DFT results

Q: What does PET-OMAD-S+D3(BJ) (machine-learned potential) give for Ba2HfSe4 in I4/mmm (+1.5% biaxial strain in the (001) plane) (remark: without LO-TO splitting)?
A: The highest zone-center phonon is 236 cm-1.

Q: What does r2SCAN give for rhombohedral BaPbTe2 in R-3m?
A: The volume is 39.4 Å³/atom.

Task: estimate the r2SCAN result for YAuZn2Ga in I-4m2.
Answer: calculated band gap 0.00 eV

Q: What does HISS give for Si2GeSn in R-3m (remark: doubtful)?
A: The calculated band gap is 0.67 eV.

Q: What does HSE06 give for trigonal Y2C in P-3m1 (remark: doubtful: it includes the strain energy of another functional's geometry)?
A: The formation energy is -0.39 eV/atom.

Task: estimate the PBEsol+D3(BJ) result for trigonal Cd2MgSTe2 in P3m1.
Answer: formation energy -0.52 eV/atom

Task: estimate the GFN1-xTB (tight binding) result for tetragonal Si3CGe2 in I-4m2 (uniaxially strained by -3.6% along [110]).
Answer: lowest optical phonon at the zone centre (negative if imaginary) 82.30 cm⁻¹

Q: What does LDA give for tetragonal SrPbCl4 in P4/mmm (using the BaPbCl4 cell parameters) (remark: without LO-TO splitting)?
A: The highest zone-center phonon is 196 cm-1.